{"formula": "gas-phase reaction RhCp(CO)(PF3) → RhCp(PF3) + CO", "xc": "PBE0-D3(BJ)", "remark": "not checked against measurements; a ground state's spin is unsure", "bond dissociation enthalpy at 298 K [kJ/mol]": 248.8, "reaction entropy at 298 K and 1 bar [J/(mol K)]": 158}
{"formula": "aqueous-phase hydrolysis of the Ga-P linkage by H₃O⁺ in the Ga(OH)₂(H₂O)-PH₂ cluster representing GaP", "case": "2 further explicit waters, etchant at 1 mol/L, hydrolysis", "xc": "ωB97M-V/SMD//B3LYP-D4", "remark": "this method missed its lab check; the metal has fewer neighbors than in many solids, so may react far more easily than its film; the metal may hold too few waters; ωB97M-V's barriers on metals are below measured ones", "Gibbs energy barrier at 25 °C (largest rise from the reactants or any minimum reached first) [kJ/mol]": 70.6, "log10 of the Eyring rate per bond in s⁻¹ (25 °C, 1 mol/L of etchant)": 0.4}
{"formula": "the gas-phase dissociation TiH2Cl⁻ → TiH2 + Cl⁻", "xc": "ωB97M-V//ωB97X-D3(BJ)", "remark": "not checked against measurements", "dissociation energy at 0 K [eV]": 2.67}
{"formula": "Al(C₂H₅)Cl₂(a) → Al(C₂H₅)Cl(a) + Cl(a) on the Al-terminated (110) face of Al₃Ti", "xc": "rev-vdW-DF2", "Al-Cl distance in the transition state (breaking bond) [Å]": 3.23, "magnitude of the transition state's imaginary frequency (rigid slab) [cm-1]": 64, "net Bader charge on the adsorbate in the transition state [e]": -1.32, "zero-point correction to the forward barrier [eV]": -0.01}
{"formula": "hydroxylated monoclinic-phase HfO₂ (1̄11), OH site density 2.3 per nm² terminal plus 2.3 per nm² bridging", "case": "reaction O-H* + Hf(NEtMe)4 → O-Hf(NEtMe)3* + HNEtMe (first ligand exchange), 1.31 nm² cell", "xc": "ωB97M-V//r2SCAN+rVV10", "remark": "not checked against measurements", "adsorption energy before reaction (negative if bound) [eV]": -2.91, "reaction energy (from the separated reactants to the separated products) [eV]": -3.47, "reaction energy (from the separated reactants to the separated products, at the best site found) [eV]": -3.53, "reaction energy (from the separated reactants to the adsorbed products, before desorption) [eV]": -3.50}
{"formula": "[Ru(C₂H₄NO₂)₂(H₂O)₂]+ in water", "case": "octahedral, doublet, ligand bound by 2 amine N and 2 carboxyl O; ligand, in any protonation state: glycinate", "xc": "B3LYP-D4/C-PCM with no outer waters", "highest harmonic wavenumber [cm-1]": 3798}
{"formula": "α-quartz SiO₂(0001) (9.7 geminal silanols per nm²) with adsorbed B₂H₆", "case": "coverage 0.70 per nm², intact", "xc": "r2SCAN+rVV10", "net Bader charge on the adsorbate [e]": 0.01, "vacuum level shift on adsorption [eV]": -0.04}
{"formula": "dissociative ionization of gas-phase AlH(OH₂) by electron impact to give Al(OH₂)⁺ + H + 2e⁻", "xc": "PBE0-D3(BJ)//ωB97X-D3(BJ)", "remark": "not checked against measurements; a structure keeps a stray imaginary mode", "thermochemical threshold energy at 0 K [eV]": 8.11}
{"formula": "lone rhodium atom adsorbed on the (110) plane of its own fcc crystal (Rh)", "case": "in a larger cell of 160 sites, ideal cut", "xc": "RPBE", "remark": "not checked against measurements", "formation energy (against the bulk) [eV]": 0.54}
{"formula": "amorphous In-Ga-Zn oxide (In:Ga:Zn = 2:1:1)", "case": "O atom (neighbours Zn at 1.95 Å (which has 4 O), In at 2.22 Å (5 O), In at 2.22 Å (6 O), Zn at 2.34 Å (5 O)), defect-free, quenched sample 4, 1 eV broadening, energy scale calibrated to ZnO's measured peak", "xc": "r2SCAN with half a core hole", "remark": "such values missed their lab check; a learned potential made the glass", "onset of the O K-edge absorption (where the cross-section reaches 0.25 Mb) [eV]": 531.45, "centroid of the O K-edge absorption (over 528 to 548 eV) [eV]": 537.86, "peak energy of the O K-edge absorption (1st of 2 peaks) [eV]": 533.5, "peak energy of the O K-edge absorption (2nd of 2 peaks) [eV]": 537.7}
{"formula": "transition state for conversion of BBr₃ and CH₃OH into BBr₂OCH₃ and HBr by homogeneous vapor-phase protonolysis", "case": "singlet path", "xc": "ωB97X-D3(BJ)", "magnitude of the imaginary frequency [cm-1]": 1007, "total Hirshfeld charge on the first reactant's atoms [e]": -0.21}
{"formula": "cubic diamond (carbon)", "case": "silicon interstitial (Siᵢ)", "xc": "r2SCAN with HSE06 band edges", "remark": "a lower state may be missing; a charge may not be stable", "lowest stable charge [e]": -2}
{"formula": "dissociative electron attachment to gas-phase SbH₂(SiH₃) yielding SbH(SiH₃)⁻ + H", "xc": "r2SCAN-D4//ωB97X-D3(BJ)", "remark": "not checked against measurements", "thermochemical threshold energy at 0 K [eV]": 1.01}
{"formula": "gas-phase reaction MoF6 + Si(NH2)4 → Mo(NH2)F5 + SiF(NH2)3", "case": "second reactant: a molecular model of an amino group; surface modeled: silicon nitride", "xc": "ωB97M-V//ωB97X-D3(BJ)", "remark": "not checked against measurements", "reaction enthalpy at 298 K [kJ/mol]": -66.1, "Gibbs energy of reaction at 100 °C and 1 bar [kJ/mol]": -79.9, "Gibbs energy of reaction at 200 °C and 1 bar [kJ/mol]": -83.4, "Gibbs energy of reaction at 300 °C and 1 bar [kJ/mol]": -86.8, "Gibbs energy of reaction at 400 °C and 1 bar [kJ/mol]": -90.2}
{"formula": "threefold-coordinated N with a dangling bond (bonded to three Ga) near the HfO₂/GaN(0001) interface", "case": "1.3 Å into the GaN from interface 2, the N face, (000-1), of GaN against HfO2", "xc": "HSE06 hybrid DFT", "remark": "one site in one model; a metastable level; this method failed its lab check on Si and SiC", "transition level above valence band of GaN (0/-1) [eV]": 1.48, "transition level below conduction band of GaN (0/-1) [eV]": 1.73, "transition level above valence band of amorphous HfO2 (0/-1) [eV]": 2.16, "transition level below conduction band of amorphous HfO2 (0/-1) [eV]": 3.40}
{"formula": "Ni₂HfSi₂", "sg": "No. 139", "xc": "TASK", "remark": "not checked against measurements", "product ρλ of resistivity and mean free path (constant mean free path, along a) [×10⁻¹⁶ Ω m²]": 12.1, "product ρλ of resistivity and mean free path (constant mean free path, along c) [×10⁻¹⁶ Ω m²]": 7.09, "product ρλ of resistivity and mean free path (constant mean free path, averaged over directions) [×10⁻¹⁶ Ω m²]": 9.80}
{"formula": "Σ31 (7-32)[11-2] symmetric tilt grain boundary in CsCl-type NiAl", "xc": "LAK + Landauer transport", "remark": "the same calculation in r2SCAN missed its lab check on pure metals' clean boundaries; a lower structure may exist", "specific resistance [fΩ m²]": 0.576, "mean electron reflection probability [%]": 37.0, "Landauer conductance per area [×10¹⁵ S/m²]": 0.6429}
{"formula": "ordered Hf₀.₅Zr₀.₅O₂", "sg": "No. 4", "case": "boron atom occupying a zirconium lattice site (BZr), an ordered alloy", "xc": "HSE06 hybrid DFT", "remark": "not checked against measurements", "highest stable charge [e]": 3, "lowest stable charge [e]": -1}
{"formula": "gas-phase ion-pair formation e⁻ + SiMe3Cl → SiMe2Cl⁺ + CH3⁻ + e⁻", "xc": "PBE0-D3(BJ)//ωB97X-D3(BJ)", "remark": "not checked against measurements", "thermochemical threshold energy at 0 K [eV]": 10.64}
{"formula": "gas-phase dissociation Zr(NH2)3(NMe2) → Zr(NH2)2(NMe2) + NH2", "xc": "PBE0-D3(BJ)//ωB97X-D3(BJ)", "remark": "not checked against measurements", "bond dissociation energy at 0 K [eV]": 4.07}
{"formula": "amorphous form of InGaZnO₄", "case": "Ga atom (with a share of the trapped electrons; neighbours O at 1.81, 1.83 and 1.96 Å; nearest metal Ga at 2.60 Å; 1.56 Å from the defect) at an O vacancy (charge 0; the missing O was bonded to 2 Ga and 1 Zn; nearest metals Ga at 1.6 Å, Ga at 1.6 Å, Zn at 2.0 Å, Zn at 3.8 Å and In at 3.8 Å)", "xc": "r2SCAN meta-GGA", "remark": "such values missed their lab check; a learned potential made the glass", "quadrupole coupling C_Q of ⁷¹Ga [MHz]": 25.2, "field-gradient asymmetry η": 0.31}
{"formula": "Ba-substituted perovskite SrTiO₃ (3 Ba on Sr sites per 4 formula units)", "case": "lowest arrangement found, stress-free, space group Pm, pseudocubic axes a ≤ b ≤ c", "xc": "DFT-LDA", "remark": "the same calculation in PBEsol on the r2SCAN+rVV10 structure missed its lab check; a lower form of the perovskite cell exists", "optical permittivity along a": 6.42, "optical permittivity along b": 6.29, "optical permittivity along c": 6.29}
{"formula": "the reaction HCN* → CN* + H* on Si-terminated Mo5Si3(110)", "xc": "RPBE//rev-vdW-DF2", "remark": "a much lower path may exist", "activation barrier from the adsorbed reactant [eV]": 0.87, "energy of the transition state relative to the gas-phase reactant [eV]": 0.01}
{"formula": "gas-phase dissociative electron attachment e⁻ + PtCp(OH) → Pt(OH)⁻ + Cp", "xc": "r2SCAN-D4//ωB97X-D3(BJ)", "remark": "not checked against measurements", "thermochemical threshold energy at 0 K [eV]": 1.66}